W₂S₃Se in P3m1, no. 156, neutral interstitial Cu atom, 24-atom supercell at +1% (0001) epitaxial strain by PBE+D3(BJ) => max. displacement of host atoms 0.229 Å
Ti₂CN (110) surface in P4/mmm, no. 123, t_film = 10.6 Å by PBE => electronic density of states near the Fermi level (within about 0.2 eV) 0.319 states/eV per atom
Ga₂AlP₂As (112̄0) surface in P3m1, no. 156, t_film = 5.9 Å by PBE+D3 => ionization potential (IP) 5.28 eV
SrCrO₂ in P4/mmm, no. 123, Sb-on-Cr substitution, 1 of 8 replaced by PBE+rVV10L+U => net spin magnetic moment per cell 3 μ_B, largest on-site spin moment 3.570 μ_B
Si₄GeC₃ in P3m1, no. 156 by PBE => ΔHf 0.05 eV/atom
Na₂S (sodium sulfide) in Pnma, no. 62, (001) surface, t_film = 4.2 Å by RPBE (remark: doubtful: it includes the strain energy of another functional's geometry) => surface energy per unit area 0.26 J m⁻²
NiSi2 in Fm-3m, (111) surface, 6.3 Å film by LDA => WF 4.77 eV [measured: NiSi2 (Fm-3m): work function 5.03 eV]
HfSnO4 in Cmmm, neutral Hf-on-Sn antisite, 24-atom cell by PBE0@PBE => calculated widest band gap in the vicinity of the Fermi level 4.881 eV, calculated gap between the highest occupied and lowest unoccupied levels 4.881 eV
PtPdSi (100) surface in I4̄m2, no. 119, t_film = 4.1 Å by PBE (remark: doubtful) => electronic density of states near the Fermi level (within about 0.2 eV) 0.428 states/eV per atom
HfSn (001) surface in P2₁3, no. 198, t_film = 11.2 Å by PBEsol => electronic density of states near the Fermi level (within about 0.2 eV) 0.632 states/eV per atom
HfTi3O8 in Immm by PBEsol => cell length a 6.023 Å, b-axis length 6.551 Å, c lattice constant 6.598 Å
LaCuOSe (lanthanum copper oxyselenide) in P4/nmm, no. 129, (100) surface, t_film = 8.0 Å by HSE06 => calculated min. direct gap 2.350 eV [measured: bulk LaCuOSe (P4/nmm): band gap 2.8 eV (direct)]